Calculated properties

A Si dangling bond (backed by three Si, a centre of the Pb family) near the interface of SiO2 on Si0.75Ge0.25(110) strained to Si (0.7 Å into the Si0.75Ge0.25 from interface 2, total charge +1, reaction: Si-H + H in a bond of the channel → bare Si + H2) was studied in r2SCAN (remark: one path at one site in one model; the H2 is bound to the site; the same calculation in HSE06 missed its lab check), where its barrier for the forward reaction equals 0.87 eV, its reverse activation energy equals 0.63 eV and its reaction energy equals 0.25 eV.
a regular Si-O bond near the interface of HfO2/SiO2 on Si0.75Ge0.25(001) strained to Si (0.5 Å into the amorphous SiO2 from interface 1, the upper (001) face of Si0.75Ge0.25 against SiO2, total charge 0, reaction: Si-O + HF → Si-F + H-O) was studied in r²SCAN+rVV10 (remark: one path at one site in one model; not checked against measurements), where its barrier for the forward reaction equals 0.96 eV, its reverse activation energy equals 0.79 eV and its reaction energy equals 0.17 eV.
Within HSE06, a Ga dangling bond (back-bonds to two As and one O) near Al<sub>2</sub>O<sub>3</sub> on In<sub>0.5</sub>Ga<sub>0.5</sub>As(001) with a cation-terminated surface (0.5 Å into the In0.5Ga0.5As from interface 1, the upper cation-terminated (001) face of In0.5Ga0.5As against Al2O3, total charge 0, reaction: Ga• + H2O → Ga-OH + H) (remark: one path at one site in one model; the dangling bond's spin starts on another atom; the released atom ends up bonded, not free; the reactants have a lower arrangement; not checked against measurements) is found to have a barrier for the forward reaction of 1.08 eV.
Within r2SCAN, non-defect O atom near the interface of a-InGaZnO<sub>4</sub> with an a-SiO<sub>2</sub> overlayer (interface model 2) (0.4 Å into the amorphous SiO2 from interface 1, total charge +1, reaction: O-H → H on another O, sought towards the channel's middle) (remark: one path at one site in one model; not checked against measurements) is found to have a barrier for the forward reaction of 0.18 eV, a reverse activation energy of 0.18 eV and a reaction energy of 0.00 eV.
Within HISS, a •N=Si2 center near the Si<sub>3</sub>N<sub>4</sub> interface with polar GaN surfaces (5.2 Å into the amorphous Si3N4 from interface 1, the Ga face, (0001), of GaN against Si3N4, total charge 0, reaction: N• + H2 → N-H + H) (remark: one path at one site in one model; not checked against measurements) is found to have a barrier for the forward reaction of 0.75 eV, a reverse activation energy of 0.96 eV and a reaction energy of -0.21 eV.
trivalent Si center back-bonded to two N atoms and one O atom near the Si(001)/Si<sub>4</sub>O<sub>5</sub>N<sub>2</sub> interface (1.9 Å into the amorphous Si4O5N2 from interface 1, total charge 0, reaction: Si• + H2O → Si-OH + H) was studied in HISS (remark: one path at one site in one model; an end point may not be fully relaxed; more than one step, with one saddle converged; the path dips below its start; not checked against measurements), where its barrier for the forward reaction equals 0.73 eV.
Within r2SCAN, a Si dangling bond (three C back-bonds) near the nitrided SiO<sub>2</sub>/4H-SiC(0001) and (000-1) interfaces (0.7 Å into the 4H-SiC from interface 1, the Si face, (0001), of 4H-SiC against nitrided SiO2, total charge 0, reaction: Si-H → bare Si + H on a nearby anion) (remark: one path at one site in one model; the same calculation in HSE06 missed its lab check) is found to have a barrier for the forward reaction of 3.78 eV, a reverse activation energy of 0.20 eV and a reaction energy of 3.58 eV.
Within r2SCAN, a missing O atom near the interface of noncrystalline Al<sub>2</sub>O<sub>3</sub> with the β-Ga<sub>2</sub>O<sub>3</sub>(-201) surface (1.1 Å into the β-Ga2O3 from interface 1, total charge +1, reaction: H in the O vacancy → the vacancy + H on a nearby anion) (remark: one path at one site in one model; not checked against measurements) is found to have a barrier for the forward reaction of 1.52 eV.
a Si dangling bond (backed by two Si and one O) near the interface of SiO2 on Si(001) under 1.5% biaxial tension (0.7 Å into the Si from interface 2, total charge 0, reaction: Si• + H2 → Si-H + H) was studied in r²SCAN+rVV10 (remark: one path at one site in one model; the released atom ends up bonded, not free; the same calculation in HSE06 missed its lab check), where its barrier for the forward reaction equals 0.47 eV, its reverse activation energy equals 0.56 eV and its reaction energy equals -0.09 eV.
a regular O atom near the interface of amorphous HfO2 on amorphous In3GaZn2O8 (0.5 Å into the amorphous In3GaZn2O8 from interface 1, total charge +1, reaction: O-H → H on another O, sought towards the channel's middle) was studied in HSE06 (remark: one path at one site in one model; the reactants have a lower arrangement; not checked against measurements), where its barrier for the forward reaction equals 0.19 eV and its reaction energy equals -0.49 eV.
near-interface oxygen vacancy in a-HfO<sub>2</sub>/a-InGaZnO<sub>4</sub> (5.6 Å into the amorphous HfO2 from interface 2, total charge +2, reaction: H in the O vacancy + H on a nearby anion → the vacancy + H2) was studied in HISS (remark: one path at one site in one model; the H2 is bound to the site; an end point may not be fully relaxed; may include a change elsewhere in the stack; more than one step, with one saddle converged; the reactants have a lower arrangement; not checked against measurements), where its barrier for the forward reaction equals 0.14 eV.
a regular Hf-O bond near the interface of HfO2/nitrided SiO2 on Si(001) (1.1 Å into the amorphous SiO2 from interface 2, the first interface of SiO2 with HfO2, total charge 0, reaction: Hf-O + H2 → Hf-H + H-O) was studied in HISS (remark: one path at one site in one model; the bonds that change differ from those named; an end point may not be fully relaxed; not checked against measurements), where its barrier for the forward reaction equals 2.43 eV, its reverse activation energy equals 0.85 eV and its reaction energy equals 1.58 eV.